Computed values

planar-constrained hexagonal h-ZnO with 8.33% of the cations replaced by Mg, 0 GPa, Zn44Mg4O48 quasirandom supercell, single configuration
functional: DFT-r2SCAN
remark: not checked against measurements
energy referenced to the wurtzite polymorph: 103.3 meV per formula unit

zinc blende GaN co-doped with 25% Mg and 25% Si on the cation sites, 0 GPa, Ga24Mg12Si12N48 quasirandom supercell, single configuration
functional: DFT-PBEsol
remark: not checked against measurements
energy referenced to the wurtzite polymorph: 24.7 meV per formula unit

rock salt Ga0.75Sc0.25N with Al on 50% of the cation sites, stress-free, one quasi-random Al24Sc12Ga12N48 cell
functional: DFT-r2SCAN
remark: the same calculation in r2SCAN+rVV10 missed its lab check
energy referenced to the wurtzite polymorph: 328.1 meV per formula unit

sphalerite-structure AlN:Sc (16.7 at.% of cations), 0 GPa, Al40Sc8N48 quasirandom supercell, single configuration
functional: DFT-PBEsol
remark: not checked against measurements
energy referenced to the wurtzite polymorph: 70.7 meV per formula unit

sphalerite-structure AlN:La (16.7 at.% of cations), 0 GPa, Al40La8N48 quasirandom supercell, single configuration
functional: DFT-r2SCAN
remark: not checked against measurements
energy referenced to the wurtzite polymorph: 56.4 meV per formula unit

Zn-Si co-doped h-BN-like AlN (16.7% Zn, 16.7% Si of cation sites), constrained to be planar, 0 GPa, Al32Zn8Si8N48 quasirandom supercell, single configuration
functional: DFT-PBEsol
remark: not checked against measurements
energy referenced to the wurtzite polymorph: 291.3 meV per formula unit

layered hexagonal (held flat) Al0.67Sc0.33N with Be on 18.8% of the cation sites and compensating vacancies on 6.25% of the N sites, stress-free, one quasi-random Al23Sc16Be9N45 cell
functional: DFT-r2SCAN
remark: not checked against measurements
energy referenced to the wurtzite polymorph: 82.2 meV per formula unit

B3 (zinc blende) Al0.75Sc0.25N substitutionally doped with 2.08 cation% Zn and 2.08 anion% O, 0 GPa, Al35Sc12ZnN47O quasirandom supercell, single configuration
functional: DFT-PBEsol
remark: not checked against measurements
energy referenced to the wurtzite polymorph: 92.2 meV per formula unit

planar-constrained hexagonal h-AlN with 8.33% of the cations replaced by La, 0 GPa, Al44La4N48 quasirandom supercell, single configuration
functional: DFT-r2SCAN
remark: not checked against measurements
energy referenced to the wurtzite polymorph: 282.4 meV per formula unit

Al0.75Sc0.25N:Be (layered hexagonal, planarity enforced, Be = 12.5% of cations, compensating V_N = 4.17% of N sites), 0 GPa, Al30Sc12Be6N46 quasirandom supercell, single configuration
functional: r²SCAN+rVV10
remark: not checked against measurements
energy referenced to the wurtzite polymorph: 98.7 meV per formula unit

planar-constrained hexagonal h-AlN with 4.17% of the cations replaced by Dy, 0 GPa, Al46Dy2N48 quasirandom supercell, single configuration
functional: DFT (LDA)
remark: not checked against measurements
energy referenced to the wurtzite polymorph: 185.6 meV per formula unit

rock salt AlN with Hf on 8.33% of the cation sites and C on 8.33% of the anion sites, stress-free, one quasi-random Al44Hf4C4N44 cell
functional: HSE06 on r²SCAN+rVV10 geometries
remark: the same calculation in r2SCAN+rVV10 missed its lab check
energy referenced to the wurtzite polymorph: 290.9 meV per formula unit